Simulation summary

Formula; Symmetry; Functional; Remark; net magnetic moment μ [μB per atom]
Al₃SbAs₂; Imm2, orthorhombic; r²SCAN+rVV10; -; 0.00
YSi2; P42/mmc; DFT (r2SCAN); -; 0.00
RhSnCl5; P21/c; HSEsol; -; 0.00
Ba₂CuSi; R3m, rhombohedral; r²SCAN+rVV10; -; 0.00
La₄W₅ReO₂₄; P1, triclinic; hybrid DFT (HSE06); the magnetic order is undecided; 0.03
LaB₃C₃; Cmme, orthorhombic; DFT (r2SCAN); -; 0.00
MnAg₅Sb₂; Pmm2, orthorhombic; DFT (r2SCAN); -; 0.00
MgGa₂Se₄; P2/m, monoclinic; rev-vdW-DF2; -; 0.00
ordered Hg₀.₅Cd₀.₂₅Zn₀.₂₅S; P2, monoclinic; HSEsol; -; 0.00
ordered CdGe₀.₅Si₀.₅P₂; I4̄, tetragonal; hybrid DFT (HSE06); -; 0.00
K2Si2O5; Cmme; DFT (r2SCAN); -; 0.00
Hf4PdCu; P4/mmm; r²SCAN+rVV10; -; 0.00
Ca₃Sc₂Ge₃O₁₂; Ia3̄d, cubic; DFT (r2SCAN); -; 0.00
PtSeO₃; P2₁/m, monoclinic; HSE06+D3; -; 0.00
In2AlAs3; Pmn21; r²SCAN+rVV10; -; 0.00
YbSc₄O₆; Cmcm, orthorhombic; DFT (PBEsol); -; 0.00
Na₂IrN; P3₁21, trigonal; DFT (r2SCAN); -; 0.00
Ti₂Ru₃Sb; P3̄m1, trigonal; DFT (r2SCAN); -; 0.13
Si₃SeS₅; C2/m, monoclinic; r²SCAN+rVV10; -; 0.00
Bi₂GeI₂; R3̄m, rhombohedral; HSE06+D3; -; 0.00
VSb₃O₆(SO₄)₄; P1, triclinic; r²SCAN+rVV10; -; 0.00
Na₂ZnSiSe₄; I4̄2m, tetragonal; r²SCAN+rVV10; -; 0.00
Ba₂La₄O₃N₃; P3̄m1, trigonal; r²SCAN+rVV10; -; 0.00
AgSb₂Se₆; P3̄1m, trigonal; r²SCAN+rVV10; -; 0.00
Sb₃AsTe₂; P3̄m1, trigonal; r²SCAN+rVV10; -; 0.00
TaPd3Te; Amm2; DFT (PBEsol); -; 0.00
Ca₂NiSi₃; Pmmn, orthorhombic; DFT (r2SCAN); -; 0.00
SrGa₂Te₄; I422, tetragonal; r²SCAN+rVV10; -; 0.00
ordered Mg₀.₇₅Zn₀.₂₅Te; I4̄2m, tetragonal; DFT (r2SCAN); -; 0.00
La₁₆Ir₁₅SbO₄₈; P1̄, triclinic; r²SCANh; -; 0.00
Sc5GeSe5; C2/m; DFT (r2SCAN); -; 0.00
HfZr2Sb2N2; R-3m; DFT (r2SCAN); -; 0.00